Computed values

Within r2SCAN, an H atom (of a hydroxyl; nearest O at 0.972 and 2.28 Å; its O has Zn at 2.01 Å (which has 4 O), In at 2.26 Å (6 O), In at 2.29 Å (3 O)) at interstitial H (charge -1; as a hydroxyl; nearest metals Zn at 2.4 Å, Ga at 2.6 Å, In at 2.6 Å, In at 2.7 Å and Ga at 2.9 Å) in low-density a-InGaZnO4 (ρ = 5.24 g/cm³) (remark: such values missed their lab check, which had only other elements; a learned potential made the glass; metals trap two of the electrons, and in HSE06 such forms are almost never as stable as charge +1) is found to have a ²H quadrupolar coupling constant (C_Q) of 0.280 MHz and an EFG asymmetry parameter η of 0.04.